Calculated properties

At the LC-ωPBE-D3(BJ)/SMD//B3LYP-D4 level, peracetic acid oxidation of the Ge–Ge bond of the Ge model cluster GeH(GeH3)2–GeH3 in water (single-step oxidation in 1 M etchant, 3 extra water molecules treated explicitly) (remark: this method missed its lab check; the change with temperature is unreliable; B3LYP-D4 and ωB97M-V disagree, so the saddle may be misplaced; ωB97M-V's barriers for Ge and SiGe are far above those from measured etch rates) shows a log10 of the pseudo-first-order Eyring rate constant per bond in s⁻¹ at 80 °C and 1 mol/L etchant of -14.2.

According to harmonic transition-state theory on optB88-vdW//rev-vdW-DF2, the elementary step Rh(CH2CHCH2)(CO)2* → Rh(CH2CHCH)(CO)2* + H* on CH2CHCH2-covered Rh(111) with 2.0 preadsorbed CH2CHCH2 per nm² (1.01 nm² surface supercell) (remark: the same calculation in rev-vdW-DF2 missed its lab check on clean surfaces' barriers; may be too fast, as any rise to the separated fragments isn't counted) has a decadic logarithm of the forward rate coefficient in s⁻¹ at 200 °C of 4.6, a decadic logarithm of the forward rate coefficient in s⁻¹ at 300 °C of 6.0, a decadic logarithm of the forward rate coefficient in s⁻¹ at 400 °C of 7.1 and a log₁₀ of the reaction probability per gas-surface collision at 300 °C, without blocking by the layer of 0.0.

At the r²SCAN ΔSCF on r²SCAN+rVV10 geometries level, a surface Al atom (bonded to 4 O, and to Cl of the adsorbate; 1.0 Å below the adsorbate-free surface's top heavy atom) beside intact adsorbed BCl3 on bare, unpassivated amorphous Al2O3 (adsorbate coverage of 0.90 per nm²) (remark: its lab check passed, but had no case like this; one small patch, and a learned potential made the glass; its calibration, in a metal, may not carry over; at best metastable, as a reacted form is lower; a bond of the surface opens) shows an Al 2p3/2 BE (vs. E_vac of the adsorbate-free surface, one-point calibration to experiment) of 80.94 eV.

At the r²SCAN ΔSCF on r²SCAN+rVV10 geometries level, a Mo atom (bonded to 6 F) of intact adsorbed MoF6 on clean Al(111) surface (adsorbate coverage of 0.91 per nm²) (remark: not checked against measurements; at best metastable, as a reacted form is lower; about the mean of a spin-split line; less sure for a transition metal in a compound) shows a XPS chemical shift of Mo 3d5/2 vs. Mo bonded to 6 F in MoF6(g) (adsorbate-free surface work function added) of -10.35 eV, an initial-state Mo 3d5/2 binding energy shift (vs. Mo bound to 6 F in gaseous MoF6, work function of the adsorbate-free surface added) of -5.66 eV and a final-state (FS) term of the Mo 3d5/2 CLS (ref. Mo bound to 6 F in MoF6 gas, adsorbate-free surface WF added) of -4.69 eV.